compound	symmetry	functional	remark	net magnetic moment [μB/atom]
Li5SnP3	C2/c	r²SCAN	-	0.00
Ta2HfSe6	C2/m, #12	r2SCAN+D4	-	0.00
Gd3AuO6	P-1	r²SCAN	-	0.00
InPt2Mg3	Fd-3m, #227	r²SCAN	-	0.00
AlBe3Ni4	P4/mmm, #123	r2SCAN+rVV10	-	0.00
hexagonal barium metatitanate	P63/mmc, #194	r²SCAN	-	0.00
CeCrB2O6	R-3, #148	r2SCAN+U	-	0.40
BiSbTeSe2	R3m, #160	r2SCAN+rVV10	-	0.00
Ga2TeS2	I41md, #109	HSE	-	0.00
Al2Mg3N4	C2/c, #15	HSE	-	0.00
Ba2Sb2S5	Pca21, #29	r2SCAN+rVV10	-	0.00
Ag2HfBr6	R-3	r2SCAN+D4	-	0.00
GaCu2Y3	Cmcm, #63	r2SCAN+rVV10	-	0.00
BeCsP	P4/nmm, #129	r²SCAN	-	0.00
Ga9Co3Y2	Cmcm, #63	r²SCAN	-	0.00
Al15TaSb12As4	R3m, #160	r2SCAN+rVV10	-	0.00
Zn3Sr2O5	Amm2, #38	HSEsol	-	0.00
ruthenium tetraboride	Pmmn, #59	r2SCAN+rVV10	-	0.00
D024 Pd3Th	-	r²SCAN	-	0.00
Ga12Pt7Sr2	P-6, #174	BEEF-vdW	-	0.00
PtTa2C	P63/mmc, #194	r²SCAN	-	0.00
ordered CdSe0.8S0.2	P3m1, #156	r²SCAN	-	0.00
SrMg3Cr8F48	P-1	r2SCAN+U+rVV10	the magnetic order is undecided	0.13
BaSrTa2O7	Immm	r2SCAN+rVV10	-	0.00
Al2AgLa	Cmcm, #63	r²SCAN	-	0.00
Os2Ho5Te2	Cmcm, #63	r²SCAN	4f moments left out	0.00
Sr24Hf6O35Se	P1	r²SCAN	-	0.00
ordered BaZn2Sn0.5Si1.5	P4mm, #99	r²SCAN	-	0.00
V2ZrCaO8	I-4, #82	r²SCAN	-	0.00
AlCr2B2 MAB phase	-	r²SCAN	-	0.00
AlZnON	Pmc21, #26	r²SCAN	-	0.00
Zr2SbAs	R3m	r²SCAN	-	0.00